Simulation summary

According to r2SCAN, Al2Cu3Ag2 (space group C2/m) (under uniaxial strain of -2% in the [001] direction) has a density of states within about 0.2 eV of the Fermi energy of 0.253 states/eV per atom, a strain energy per atom of 0.430 meV/atom and a uniaxial stress σ (positive in tension) of -0.206 GPa.
At the WC level, Cr4Ru (space group I4/m) shows a density of states within about 0.2 eV of the Fermi energy of 1.166 states/eV per atom.
At the HSE06 level, PbAl4Ni (space group P4/mmm) shows a density of states within about 0.2 eV of the Fermi energy of 0.336 states/eV per atom.
According to HSE06, Ni2TaB4 (space group Immm) has a density of states within about 0.2 eV of the Fermi energy of 0.244 states/eV per atom.
At the r2SCAN+rVV10 level, RhCu2 (space group P-62m) shows a density of states within about 0.2 eV of the Fermi energy of 0.738 states/eV per atom, a spin polarization around the Fermi energy of -23.67 % and a largest atomic spin magnetic moment of 0.514 Bohr magnetons.
At the r2SCAN level, GaZnMo4C2 (space group P-6m2) shows a density of states within about 0.2 eV of the Fermi energy of 0.480 states/eV per atom.
According to r2SCAN, Al3Au2PtTi2Hf (space group Amm2) has a density of states within about 0.2 eV of the Fermi energy of 0.386 states/eV per atom.
At the HSE06 level, Pd2ZrCa (space group P4/mmm) shows a density of states within about 0.2 eV of the Fermi energy of 0.478 states/eV per atom.
At the PBEsol level, Lu2SbTe (space group R3m) shows a density of states within about 0.2 eV of the Fermi energy of 0.562 states/eV per atom, a mean Fermi speed of 3.799 10⁵ m/s, a G_H of 36.81 GPa, a VRH Young's modulus of 93.44 GPa, an elastic stiffness constant C11 of 102.9 GPa and an elastic stiffness constant C12 of 40.89 GPa.
According to LDA, Au2IrZn3 (space group P4/mmm) has a density of states within about 0.2 eV of the Fermi energy of 0.247 states/eV per atom.
According to HSE06, AgZnAu4Cd2Ba2 (space group C222) (remark: doubtful) has a density of states within about 0.2 eV of the Fermi energy of 0.340 states/eV per atom.
At the HSE03 level, Zn3TiSc2 (space group Cmmm) shows a density of states within about 0.2 eV of the Fermi energy of 0.495 states/eV per atom, a spin polarization around the Fermi energy of -10.37 % and a largest atomic spin magnetic moment of 1.156 Bohr magnetons.
According to HSE06, Au3In (space group Pm-3m) has a density of states within about 0.2 eV of the Fermi energy of 0.257 states/eV per atom and a mean Fermi speed of 14.87 10⁵ m/s.
At the mTASK level, CoAl2 (space group P-62m) shows a density of states within about 0.2 eV of the Fermi energy of 0.289 states/eV per atom.
According to LDA, La2CuGa (space group Pmm2) has a density of states within about 0.2 eV of the Fermi energy of 0.733 states/eV per atom and a mean Fermi speed of 2.972 10⁵ m/s.
At the MS-PBEl level, Ta4C3Si (space group Pmm2) (in the Mo4C3Si lattice) shows a density of states within about 0.2 eV of the Fermi energy of 0.618 states/eV per atom.
According to HSE06, BaAs2 (space group P21/m) (in the CaAs2 lattice) has a density of states within about 0.2 eV of the Fermi energy of 0.071 states/eV per atom.
At the r2SCAN level, Nb2WCN2 (space group Amm2) shows a density of states within about 0.2 eV of the Fermi energy of 0.097 states/eV per atom.
According to PBEsol, Rh4TiZn3 (space group P4/mmm) has a density of states within about 0.2 eV of the Fermi energy of 0.362 states/eV per atom, a G_H of 86.81 GPa, a VRH Young's modulus of 228.8 GPa, an elastic stiffness constant C11 of 340.4 GPa, an elastic stiffness constant C12 of 119.0 GPa and an elastic stiffness constant C13 of 168.5 GPa.
At the LDA level, NiAs-type CuSn shows a density of states within about 0.2 eV of the Fermi energy of 0.318 states/eV per atom and a mean Fermi speed of 11.81 10⁵ m/s.
At the SG4 level, Lu (space group P63/mmc) (+3% biaxial strain in the (11-20) plane) shows a density of states within about 0.2 eV of the Fermi energy of 1.800 states/eV per atom, a mean Fermi speed of 2.767 10⁵ m/s, a strain energy per atom of 15.37 meV/atom and an average in-plane normal stress (+ tensile, − compressive) of 2.904 GPa.
At the r2SCAN level, Pd3Pt2 (space group I4/mmm) (biaxially strained by +0.5% in the (110) plane) shows a density of states within about 0.2 eV of the Fermi energy of 1.839 states/eV per atom, a strain energy per atom of 0.396 meV/atom and an average in-plane normal stress (+ tensile, − compressive) of 0.757 GPa.
At the HSE06 level, WMnB4 (space group Immm) shows a density of states within about 0.2 eV of the Fermi energy of 0.259 states/eV per atom, a spin polarization around the Fermi energy of 30.91 % and a largest atomic spin magnetic moment of 4.014 Bohr magnetons.
At the r2SCAN-L level, TiHf3P4 (space group P3m1) (under 7.5 GPa) shows a density of states within about 0.2 eV of the Fermi energy of 0.289 states/eV per atom.
At the rev-vdW-DF2 level, CuPd2Ta (space group I4/mmm) shows a density of states within about 0.2 eV of the Fermi energy of 0.529 states/eV per atom and a mean Fermi speed of 2.701 10⁵ m/s.
At the PBEsol level, TaHfNbC3 (space group Imm2) (in the VHfTaC3 lattice) shows a density of states within about 0.2 eV of the Fermi energy of 0.276 states/eV per atom, a free-carrier plasma energy averaged over all directions of 6.590 eV and a product of resistivity and electron mean free path, averaged over directions of 9.263 10⁻¹⁶ Ω m².
At the HSE06 level, Al3W4 (space group I4/mmm) shows a density of states within about 0.2 eV of the Fermi energy of 0.363 states/eV per atom.
At the r2SCAN level, delta′-Ti2N (space group I41/amd) (-2% biaxial strain in the (100) plane) shows a density of states within about 0.2 eV of the Fermi energy of 0.443 states/eV per atom, a strain energy per atom of 12.48 meV/atom and an average in-plane normal stress (+ tensile, − compressive) of -8.102 GPa.
At the LDA level, ZrTa2Ru (space group P4mm) shows a density of states within about 0.2 eV of the Fermi energy of 0.713 states/eV per atom and a mean Fermi speed of 5.241 10⁵ m/s.
At the HSE06 level, Rh2BaGe2 (space group I4/mmm) (in the BaAg2Ge2 lattice) shows a density of states within about 0.2 eV of the Fermi energy of 0.710 states/eV per atom.
At the r2SCAN level, GaAgMn (space group P63/mmc) (in the MnCuGa lattice) shows a density of states within about 0.2 eV of the Fermi energy of 0.492 states/eV per atom, a spin polarization around the Fermi energy of -56.91 % and a largest atomic spin magnetic moment of 3.715 Bohr magnetons.
At the PBEsol level, Hg2Au2YMg (space group P-3m1) shows a density of states within about 0.2 eV of the Fermi energy of 0.465 states/eV per atom, a G_H of 17.59 GPa, a VRH Young's modulus of 49.50 GPa, an elastic stiffness constant C11 of 151.4 GPa, an elastic stiffness constant C12 of 121.3 GPa and an elastic stiffness constant C13 of 48.02 GPa.